DFT results

Compound	Space group	Case	experimental value	Functional	Result
cadmium zinc tin oxide CdZnSnO<sub>4</sub>	Imma	-	-	GGA-PBEsol	lattice constant a 6.171 Å; lattice constant b 6.414 Å; lattice constant c 9.069 Å; density 6.670 g/cm³; mean distance to the nearest neighbour 2.055 Å; shortest distance from O to its first shell of neighbours 1.974 Å
ScN	Fm-3m	-2% uniaxial strain along [111]	unstrained ScN (B1, Fm-3m): density = 4.21 g/cm³; unstrained ScN (rock-salt, Fm-3m): a = 4.501 Å (relaxed)	DFT-LDA	lattice constant a 4.411 Å; density 4.565 g/cm³; mean distance to the nearest neighbour 2.205 Å; shortest distance from N to its first shell of neighbours 2.205 Å; longest distance from N to its first shell of neighbours 2.205 Å; mean transverse strain 0.409 %